Zn2Cu10Sb4S13 (space group I-42m, No. 121)
functional: r²SCAN
formation energy per atom: -0.35 eV atom⁻¹

Au5Ba2Si2 (space group P4/mmm, No. 123)
functional: r²SCAN
imaginary part of the interband dielectric function at 0.5 eV: 28
imaginary part of the interband dielectric function at 0.75 eV: 21
imaginary part of the interband dielectric function at 1 eV: 16
imaginary part of the interband dielectric function at 1.25 eV: 20
imaginary part of the interband dielectric function at 1.5 eV: 18
imaginary part of the interband dielectric function at 2 eV: 9.1